First-principles data

## BaCaHgSb₂ [Cmc2₁, no. 36]
SevenNet-0 (machine-learned potential) results
remark: without LO-TO splitting
highest zone-center phonon frequency: 148 cm-1

## TiCu₂Al [Fm3̄m, no. 225], ε_biax = +2% in the (110) plane, all other strains zero
HISS results
remark: without LO-TO splitting
highest zone-center phonon frequency: 290 cm-1

## CrS [P6₃/mmc, no. 194]
HSE results
remark: not the ground state; doubtful; without LO-TO splitting
highest zone-center phonon frequency: 282 cm-1

## Ba₂AgAuSb₂ [Pc, no. 7], ε_[100] = +0.5%, uniaxial
GGA-PBEsol results
remark: without LO-TO splitting
highest zone-center phonon frequency: 167 cm-1